{"formula": "homogeneous gas reaction IrF6 + GeH3 → IrF5 + GeH3F (abstraction route)", "xc": "ωB97X-D3(BJ)", "r_Ge–F (new bond in product 2) [Å]": 1.75, "Mayer bond order between the newly bonded Ge and F atoms in the second product": 0.92, "charge on the germanium centre in the second product by Hirshfeld partitioning [e]": 0.41}